Simulation summary

## A15 Ti3Sb
WC results
D(E) averaged from about 0.2 eV below to about 0.2 eV above EF: 1.695 states/eV per atom

## IrNbTa (Fmmm)
r2SCAN-L results
D(E) averaged from about 0.2 eV below to about 0.2 eV above EF: 0.857 states/eV per atom

## SnFe4Ti3 (P4/mmm), in the unit cell of Ti3Fe4Ga
BLYP results
D(E) averaged from about 0.2 eV below to about 0.2 eV above EF: 0.400 states/eV per atom

## PdIr3Ce2Si4 (P-4m2)
HSEsol results
D(E) averaged from about 0.2 eV below to about 0.2 eV above EF: 0.457 states/eV per atom
degree of spin polarisation around EF: 1.12 %
maximum local spin moment: 0.937 μB

## Cu4GeSb3 (Pm-3m)
MN12-SX results
remark: doubtful
D(E) averaged from about 0.2 eV below to about 0.2 eV above EF: 0.357 states/eV per atom

## IrTiZr (Imma), +1% biaxial strain in (001), no Poisson relaxation
r²SCAN results
D(E) averaged from about 0.2 eV below to about 0.2 eV above EF: 0.714 states/eV per atom
total energy per atom referenced to zero strain: 3.833 meV/atom
average in-plane stress (tensile positive): 3.814 GPa

## Al2Ta (P6_422)
r2SCAN+SOC results
D(E) averaged from about 0.2 eV below to about 0.2 eV above EF: 0.598 states/eV per atom

## GaPt2Fe (I4/mmm), uniaxial strain ε = +1% along [001]
GGA-PBEsol results
D(E) averaged from about 0.2 eV below to about 0.2 eV above EF: 0.794 states/eV per atom
avg. Fermi velocity vF: 3.065 10⁵ m/s
degree of spin polarisation around EF: -67.55 %
maximum local spin moment: 2.900 μB
orbital moment m_orb of the most strongly magnetic element: 0.025 μB
total energy per atom referenced to zero strain: 0.676 meV/atom